cubic PbZrBa2O6 (Fm-3m, no. 225) (-1% (111) biaxial strain) was studied in GGA-PBEsol, where its lowest zone-center optical phonon frequency (negative if imaginary) equals -109.2 cm^-1, its mean electronic dielectric constant ε∞ equals 5.157, its directionally averaged long-wavelength refractive index equals 2.271 and its birefringence Δn (ne − no) equals 0.014.

monoclinic AlGa3In4N8 (Pm, no. 6) was studied in PET-OMAD-S (machine-learned potential), where its lowest zone-center optical phonon frequency (negative if imaginary) equals 76.28 cm^-1.

AuCuSnBi (P3m1) (+1% biaxial strain in the (11-20) plane) was studied in SevenNet-l3i5 (machine-learned potential), where its lowest zone-center optical phonon frequency (negative if imaginary) equals 49.46 cm^-1.

orthorhombic Hf7Sr (Pmm2, no. 25) was studied in SevenNet-0 (machine-learned potential) (remark: doubtful: it relaxed to a cell whose proportions differ from the given one's by over 8%), where its lowest zone-center optical phonon frequency (negative if imaginary) equals 33.92 cm^-1.